compound & space group & system & theory & remark & D(E) averaged from about 0.4 eV below to about 0.4 eV above E$_F$ [states/eV per atom] \\
\hline
Si5C & Cmc21 & - & BEEF-vdW & - & 0.073 \\
Sc$_5$Te$_3$ & P$\bar{3}$1m & - & HSE03 & - & 0.677 \\
Al$_4$Ir$_5$Hf & P4/mmm & - & HSE & doubtful & 0.130 \\
SnNbZr & I4/mmm & substitutional antimony on the tin site (SbSn), 1 in 10 & r²SCAN & - & 0.515 \\